{"formula": "MFM capacitor at 0 V (ferroelectric: tetragonal P4mm BaTiO₃ (001), both electrodes: Al (001))", "case": "16 cation planes thick, ending in TiO2 below and BaO above, fcc Al strained to fit the film, started as one domain", "xc": "r2SCAN+rVV10", "remark": "not checked against measurements", "minimum in-plane principal strain applied to the electrode to match the film (positive for tension) [%]": -0.5, "first principal strain ε_1 of the electrode lattice-matched to the film (tension positive) [%]": -0.5}
{"formula": "PbZr₀.₅Ti₀.₅O₃(001) thin-film capacitor (polar tetragonal P4mm phase) with TiN(001) electrodes at zero bias (short circuit)", "case": "16 cation planes thick, ending in (Zr,Ti)O2 below and PbO above, ordered alloy, rock-salt TiN strained to fit the film, abrupt single-domain model", "xc": "r2SCAN+rVV10", "remark": "not checked against measurements", "minimum in-plane principal strain applied to the electrode to match the film (positive for tension) [%]": -5.5, "first principal strain ε_1 of the electrode lattice-matched to the film (tension positive) [%]": -5.5}